DFT results

Compound	Symmetry	Theory	Remark	Result
NbAl$_{2}$BaO$_{6}$	No. 121	MACE-MPA-0 (machine-learned potential)	without LO-TO splitting	highest zone-center phonon frequency 672 cm-1
V2Mn3Al	P4/mmm	PBEsol+DMFT	-	largest lasting moment of a d shell in the paramagnet 1.170 μB; largest instantaneous moment of a d shell 2.325 μB; mass enhancement of the quasiparticles 2.166